DFT results

Within r2SCAN+U, Sr2YNi2AlO7 (Ima2) is found to have an E$_{f}$ of -2.72 eV atom⁻¹.
LiIrTeO$_{6}$ (P$\bar{3}$1c, trigonal) was studied in r2SCAN, where its E$_{f}$ equals -1.12 eV atom⁻¹.
Y2SnAs (Cmcm) was studied in r2SCAN+rVV10, where its E$_{f}$ equals -1.33 eV atom⁻¹.
Within r2SCAN+rVV10, Ba$_{8}$RhAs$_{3}$Cl$_{4}$ (R$\bar{3}$m, rhombohedral) is found to have an E$_{f}$ of -1.84 eV atom⁻¹.
K$_{2}$Na$_{2}$ThO$_{4}$ (C2/m, monoclinic) was studied in r2SCAN, where its E$_{f}$ equals -2.32 eV atom⁻¹.
Zr3Pt4Si4 (Immm) was studied in r2SCAN, where its E$_{f}$ equals -1.10 eV atom⁻¹.
Within r2SCAN, Y$_{2}$RuSi (P2$_{1}$/m, monoclinic) is found to have an E$_{f}$ of -0.64 eV atom⁻¹.
Within r2SCAN+U, BaCu$_{2}$(PO$_{4}$)$_{2}$·H$_{2}$O (P2$_{1}$2$_{1}$2$_{1}$, orthorhombic) is found to have an E$_{f}$ of -2.07 eV atom⁻¹.